Within PET-MAD-S 1.6 (machine-learned potential), Si_Ga in Ti4Ru5Ga [P4/mmm, #123] (substituted fraction x = 1/4) is found to have a substitution energy E_sub of -0.4 eV.

Within DD-RSH-CAM, neutral V_N in LiSr4B3N6 [Im-3m, #229] (cell size N_atoms = 28) is found to have a calculated gap between the highest occupied and lowest unoccupied levels of 0.000 eV, a net spin magnetic moment per cell of 1 Bohr magnetons and a maximum site-projected spin moment of 0.103 Bohr magnetons.

EuCoRuSi2 [I-4m2, #119] was studied in r²SCAN, where its mean atomic volume equals 16 Å3/atom.

Within HSE, neutral V_Mn in CaMg2MnSe4 [Fmmm, #69] (supercell size: 32 atoms, reference: pure elements) (remark: doubtful: it includes the strain energy of another functional's geometry) is found to have a formation energy E_f of 3.8 eV.

Within r²SCAN, Hf_Mn (next to 4 Co and 4 Mn) in Mn2CoAl [F-43m, #216] (substituted fraction x = 1/16) is found to have a substitution energy E_sub of -0.3 eV.

A 2D sheet of SnGeIn4Te8 [C2/m, #12] (2L) was studied in HSE (remark: doubtful: this k-mesh is coarse for a metal), where its electron affinity equals 4.9 eV.

Within HSE, Fe5Ni7 [Cmmm, #65] (remark: doubtful: it includes the strain energy of another functional's geometry) is found to have a formation energy of -0.1 eV atom⁻¹.

Ta2Mo2Se5Te3 [P3m1, #156] was studied in mBEEF, where its electronic density of states near the Fermi level (within about 0.4 eV) equals 0.277 states/eV per atom, its spin polarization near the Fermi level equals -3.69 % and its maximum site-projected spin moment equals 0.502 Bohr magnetons.

Within HSE, the (100) surface plane of LaRuGe3 [I4mm, #107] (slab thickness = 6.6 Å) is found to have a calculated E_gap of 0.0 eV.

Within PET-OMAD-S (machine-learned potential), SrCaZn2Sn2 [P3m1, #156] is found to have a formation energy of -0.5 eV atom⁻¹.

Within GGA-PBEsol, the (001) surface of ScAu4 [I4/m] (4.0 Å film) is found to have an electronic density of states near the Fermi level (within about 0.2 eV) of 0.509 states/eV per atom.

Within DFT-LDA, the (010) surface of CuPS [Pnma] (8.8 Å film) is found to have an electronic density of states near the Fermi level (within about 0.2 eV) of 0.333 states/eV per atom.

A 2D sheet of MnGeTe3 [R-3, #148] (2L) was studied in r²SCAN, where its E_vac − EF equals 5.1 eV.

Within GGA-PBEsol, SrMg4Pd2 [P42/mnm, #136] is found to have an electronic density of states near the Fermi level (within about 0.4 eV) of 0.420 states/eV per atom.

Mg_Mn in Ti3MnFe2 [P4/mmm, #123] (substituted fraction x = 1/4) was studied in r2SCAN+rVV10 (remark: doubtful), where its electronic density of states near the Fermi level (within about 0.4 eV) equals 0.831 states/eV per atom, its spin polarization near the Fermi level equals -27.08 %, its net spin magnetic moment per cell equals 7.496 Bohr magnetons and its maximum site-projected spin moment equals 3.191 Bohr magnetons.

Neutral Rh_Pd in RuRh5Pd2 [I4/mmm, #139] (cell size N_atoms = 32) was studied in EV93, where its electronic density of states near the Fermi level (within about 0.4 eV) equals 1.339 states/eV per atom.

LaOs2Cu2C [P4/mmm, #123] was studied in GGA-PBEsol, where its mean atomic volume equals 15 Å3/atom.

Within mBEEF, the (100) surface plane of HfTi2C [Cmmm, #65] (slab thickness = 11.4 Å) is found to have an electronic density of states near the Fermi level (within about 0.2 eV) of 0.949 states/eV per atom.

Within r²SCAN, ScZrRuCo [P4mm, #99] is found to have an electronic density of states near the Fermi level (within about 0.4 eV) of 0.390 states/eV per atom, a spin polarization near the Fermi level of 24.70 % and a maximum site-projected spin moment of 1.242 Bohr magnetons.

Within HISS, Hg2SnSiAs4 [I-4, #82] (remark: doubtful: the gap is so narrow that the bands may be inverted) is found to have an orientationally averaged effective hole mass (harmonic average) of 0.044 m0.

Neutral Cu_i in YScIn2N4 [C2/m, #12] (cell size N_atoms = 32) was studied in r²SCAN, where its maximum change in position of a host atom equals 0.505 Å.

Ta3W2C5 [Immm, #71] was studied in MACE-MPA-0 (machine-learned potential), where its lowest Γ-point phonon frequency excluding acoustic modes (imaginary reported as negative) equals 21.02 cm⁻¹.

Within r²SCAN, Ag_Al in aluminium nitride (substituted fraction x = 1/36) is found to have a net spin magnetic moment per cell of 2 Bohr magnetons and a maximum site-projected spin moment of 0.401 Bohr magnetons.

Within r²SCAN, Hf_Lu in C-type lutetium disilicate (substituted fraction x = 1/6) (remark: doubtful) is found to have a substitution energy E_sub of 2.8 eV.